Simulation summary

Within r2SCAN meta-GGA, PtNiCu2Al6 (010) (Cm) (4.1 Å thick) is found to have a ⟨dNN⟩ of 2.445 Å, a slab thickness between the outermost nuclei of 2.179 Å and a minimum distance between any two atoms of 2.380 Å.

The (11-20) surface of Pt2CuIn4 (R-3m) (6.4 Å film) was studied in r2SCAN meta-GGA, where its ⟨dNN⟩ equals 2.655 Å, its slab thickness between the outermost nuclei equals 4.573 Å and its minimum distance between any two atoms equals 2.587 Å.

CrB-type ZrAl (Cmcm) was studied in r2SCAN+SOC, where its electronic density of states near the Fermi level (within about 0.4 eV) equals 0.719 states/eV per atom.

The Ar_i⁰ defect in Cs3K2AuAs2 (R-3m) (32-atom cell, chemical potentials of the pure elements) was studied in r2SCAN+D4, where its ΔEf equals 1.5 eV.

The Vac_O⁰ defect in Ca2TiO4 (Fddd) (28-atom cell, chemical potentials of the pure elements) was studied in DFT (PBEsol), where its ΔEf equals 6.0 eV.

Within r2SCAN+D3(BJ)-ATM+SOC, the W_Ta defect in K3HfTa2O9 (P-3m1) (1 out of 6) is found to have an electronic density of states near the Fermi level (within about 0.4 eV) of 0.362 states/eV per atom.

Within r2SCAN+rVV10, LaScNiS3 (010) (P21/m) (5.6 Å thick) is found to have a conduction band minimum below the vacuum level of 3.7 eV.

MgCdZn2O4 (P2/m) was studied in DSH, where its calculated maximum gap around the Fermi energy equals 3.256 eV and its calculated ε(lowest unoccupied) − ε(highest occupied) equals 3.256 eV.